First-principles data

Task: estimate the HSE06 result for CuV$_{4}$O$_{11}$ [Cm].
Answer: high-frequency dielectric constant ε$_{∞}$ 5.34, index of refraction 2.31, linear birefringence 0.297, optical reflectivity at photon energies below E$_{g}$ 0.157 and electronic polarisability 25.9 Å³ per formula unit

Q: What does PBEsol+U give for PtCrTaO6 [P42nm]?
A: The C11 is 286 GPa, the C12 is 230 GPa, the C13 is 179 GPa, the C33 is 425 GPa, the C44 is 100 GPa and the C66 is 228 GPa.

Q: What does r2SCAN+U give for MgCrV(PO4)2F2 [P-1]?
A: The phonon free energy F$_{ph}$(50 K) is 88 meV atom⁻¹, the phonon free energy F$_{ph}$(100 K) is 87 meV atom⁻¹, the phonon free energy F$_{ph}$(200 K) is 81 meV atom⁻¹, the phonon free energy F$_{ph}$(298 K) is 68 meV atom⁻¹, the phonon free energy F$_{ph}$(600 K) is -3 meV atom⁻¹ and the phonon free energy F$_{ph}$(1000 K) is -148 meV atom⁻¹.

Q: What does r2SCAN give for Cu$_{2}$HgSnSe$_{3}$S [Cm] (300 K)?
A: The κ$_{L}$ along a is 1.7 W m-1 K-1, the κ$_{ph}$ ∥ b is 1.6 W m-1 K-1 and the phonon thermal conductivity parallel to c is 1.4 W m-1 K-1.

Task: estimate the HSE06 result for Bi2Ge3O9 [P63/m].
Answer: high-frequency dielectric constant ε$_{∞}$ 3.57, index of refraction 1.89, linear birefringence 0.037, optical reflectivity at photon energies below E$_{g}$ 0.095 and electronic polarisability 23.1 Å³ per formula unit

Task: estimate the r2SCAN+rVV10 and r2SCAN result for NbOI3 [C2] (remark: signs depend on the cell's orientation).
Answer: piezoelectric strain tensor component d$_{14}$ 0.0 pC/N, piezoelectric strain tensor component d$_{16}$ -3.5 pC/N, piezoelectric strain tensor component d$_{21}$ 4.5 pC/N, piezoelectric strain tensor component d$_{22}$ -39.2 pC/N, piezoelectric strain tensor component d$_{23}$ 10.3 pC/N and piezoelectric strain tensor component d$_{25}$ 2.6 pC/N

Q: What does r2SCAN + SOC give for negative charge carriers (e⁻) in Sr₂AuN [Cmcm] (remark: The undoped crystal's own electrons and holes change the coefficient by 10 μV/K or more up to 10²⁰ per cm³ at 300 K, up to 10²⁰ at 600 K and up to 10²⁰ at 900 K, and the second set's often at heavier doping and lower temperature too. Those values hang on the gap, and on giving electrons and holes the same relaxation time. r2SCAN can close a real gap. HSE06 gives these bands a gap of 0.05 eV)?
A: The S (300 K, doping 1e+18 cm⁻³) is -42 uV/K, the S (300 K, doping 1e+19 cm⁻³) is -68 uV/K, the S (300 K, doping 1e+20 cm⁻³) is -130 uV/K and the S (300 K, doping 1e+21 cm⁻³) is -10 uV/K.

Q: What does r2SCAN give for SrTiSi$_{3}$O$_{9}$ [P$\bar{6}$c2] (600 K)?
A: The percentage ratio of third-order to harmonic forces under classical thermal sampling is 19, the 4ph percentage of the scattering rate of heat-carrying modes is 15 and the coherences' conductivity κ$_{C}$ as a percentage of total lattice thermal conductivity is 42.

Task: estimate the r2SCAN+U and HSE06 result for åkermanite-type Ba$_{2}$MnGe$_{2}$O$_{7}$.
Answer: C11 121 GPa, C12 66.8 GPa, C13 54.7 GPa, C33 114 GPa, C44 31.5 GPa and C66 35.9 GPa

Q: What does r2SCAN+rVV10 give for LiI [P6$_{3}$mc]?
A: The high-frequency edge of the phonon DOS is 339 1/cm, the zone-center wavenumber ν$_{LO}$ of the highest longitudinal mode is 339 1/cm, the average phonon wavenumber is 169 1/cm, the Θ$_{D}$ from the first moment of the phonon DOS is 324 K, the largest gap in the vibrational density of states (VDOS) is 179 1/cm and the zero-point energy correction is 31.4 meV atom⁻¹.
Experiment gives LiI (Fm-3m) a Debye temperature of 176 K (from elastic constants).

Q: What does r2SCAN+U give for perovskite HoVO$_{3}$?
A: The Ho-projected ⟨ω$_{ph}$⟩ is 130 1/cm, the V-projected ⟨ω$_{ph}$⟩ is 314 1/cm and the O-projected ⟨ω$_{ph}$⟩ is 433 1/cm.

Q: What does HSE06 + SOC give for electrons in Na2Mg2FeH8 [Pbam]?
A: The S (600 K, doping 1e+18 cm⁻³) is -660 uV/K, the S (600 K, doping 1e+19 cm⁻³) is -462 uV/K, the S (600 K, doping 1e+20 cm⁻³) is -274 uV/K and the S (600 K, doping 1e+21 cm⁻³) is -114 uV/K.

Task: estimate the r2SCAN and PBEsol+U result for La$_{6}$MnSn$_{2}$S$_{14}$ [P3].
Answer: maximum e$_{33}$ over all directions 1.37 C m⁻², piezoelectric coefficient d$_{33}$ maximized over crystal orientation 46.9 pC/N, maximum shear piezoelectric charge constant 52.2 pC/N, absolute value of the hydrostatic piezoelectric modulus d$_{h}$ 7.2 pC/N, largest longitudinal open-circuit electric field per unit uniaxial stress 156 mV m/N and highest electromechanical coupling constant K² (thickness mode) 10.9 %

Q: What does r2SCAN+U give for NiFeTeO$_{6}$ [P4$_{2}$nm] (300 K)?
A: The heat-carrier mean free path (median) is 39 nm, the median v$_{g}$ of heat-carrying phonons is 3.5 km/s and the median lifetime of heat-carrying phonons is 9.7 ps.

Q: What does r2SCAN give for double perovskite NaCa$_{2}$IO$_{6}$?
A: The average on-site harmonic force constant for sodium is 77 N/m, the average on-site harmonic force constant for calcium is 123 N/m, the average on-site harmonic force constant for iodine is 929 N/m and the average on-site harmonic force constant for oxygen is 219 N/m.

Task: estimate the r2SCAN + SOC result for electrons in Zr(H$_{2}$PO$_{4}$)(PO$_{4}$)·2H$_{2}$O [P2$_{1}$] (remark: The electrons are so heavy that they may hop rather than move in bands, which the calculation assumes).
Answer: S (300 K, doping 1e+18 cm⁻³) -704 uV/K, S (300 K, doping 1e+19 cm⁻³) -505 uV/K, S (300 K, doping 1e+20 cm⁻³) -307 uV/K and S (300 K, doping 1e+21 cm⁻³) -120 uV/K